1. NiVF₆ [P1̄, no. 2]: r2SCAN+U shifted to the HSE06 gap direct absorption edge (α = 1 μm⁻¹) 3.39 eV, computed optical absorption onset relative to Eg 0.10 eV, direct absorption edge (α = 10 μm⁻¹) 4.77 eV, direct contribution to the absorption coefficient at 589 nm 0.00 per μm, η_max of an ideal 0.5 μm thick solar cell (direct transitions only) 0.6 %